First-principles data

| Compound | Case | Functional | Remark | Result |
|---|---|---|---|---|
| asymmetric 14.6° tilt grain boundary about [0001], (5 -9 4 0)/(1 -3 2 0) in hcp Ru | - | r2SCAN + Landauer transport | this method missed its lab check | specific resistance (resistance × area) 0.449 fΩ m²; ⟨R⟩ for electrons impinging from the (5 9̄ 4 0) grain 39.1 %; ⟨R⟩ for electrons impinging from the (1 3̄ 2 0) grain 40.3 %; G/A (Landauer) 0.8839 ×10¹⁵ S/m² |
| the bcc W(110) / 4 atomic planes of hcp Ti(0001) / fcc Cu(111) junction | listed from the bottom up, matched at 10:9:12 surface cells, strained by up to 2.2%, each crystal's close-packed rows turned from the last one's by 0° then 29° | PBEsol with spin–orbit coupling + Landauer transport | the same calculation in r2SCAN missed its lab check on sharp joins of pure metals; an idealized interface | specific resistance (resistance × area) 5.63 fΩ m²; R̄ (incident from bottom W) 81.0 %; average electron reflection coefficient, incident from the top Cu 86.6 %; G/A (Landauer) 0.1490 ×10¹⁵ S/m² |
| Σ15 (5-12)[11-2] symmetric tilt grain boundary in fcc Ir | - | r2SCAN + Landauer transport | this method missed its lab check | specific resistance (resistance × area) 0.505 fΩ m²; average reflection probability R 50.7 %; G/A (Landauer) 1.005 ×10¹⁵ S/m² |
| bcc W(110)/melt-quenched Ti₃SiN₄/bcc W(110) junction with a Ti₃SiN₄ thickness of about 10 Å | small samples, N = 3, lowest-energy one taken, film stack named from the bottom layer upward, close-packed directions parallel | PBEsol + Landauer transport | the same calculation in r2SCAN missed its lab check on sharp joins of pure metals; a learned potential made the glass | specific resistance (resistance × area) 6.85 fΩ m²; average reflection probability R 85.9 %; G/A (Landauer) 0.1254 ×10¹⁵ S/m² |
| the asymmetric 77° grain boundary (-7 1 5)/(0 1 -2) in C54 TiSi2 | with a the shortest axis and c the longest | r2SCAN + Landauer transport | this method missed its lab check on pure metals' clean boundaries; a form of nearly equal energy has another resistance | specific resistance (resistance × area) 2.36 fΩ m²; ⟨R⟩ for electrons impinging from the (7̄ 1 5) grain 61.5 %; ⟨R⟩ for electrons impinging from the (0 1 2̄) grain 57.3 %; G/A (Landauer) 0.2514 ×10¹⁵ S/m² |
| the Σ11 (113)[1-10] symmetric tilt grain boundary in CsCl-type NiAl | - | PBEsol + Landauer transport | the same calculation in r2SCAN missed its lab check on pure metals' clean boundaries | specific resistance (resistance × area) 0.446 fΩ m²; average reflection probability R 31.3 %; G/A (Landauer) 0.7018 ×10¹⁵ S/m² |
| the Σ31 (7-32)[11-2] symmetric tilt grain boundary in CsCl-type RuAl | - | PBEsol + Landauer transport | the same calculation in r2SCAN missed its lab check on pure metals' clean boundaries | specific resistance (resistance × area) 0.774 fΩ m²; average reflection probability R 51.0 %; G/A (Landauer) 0.6589 ×10¹⁵ S/m² |
| the asymmetric 51.7° grain boundary (6 -8 5)/(2 0 -1) (Σ25) in fcc Rh | - | r2SCAN + Landauer transport | this method missed its lab check | specific resistance (resistance × area) 0.432 fΩ m²; ⟨R⟩ for electrons impinging from the (6 8̄ 5) grain 48.7 %; ⟨R⟩ for electrons impinging from the (2 0 1̄) grain 51.0 %; G/A (Landauer) 1.153 ×10¹⁵ S/m² |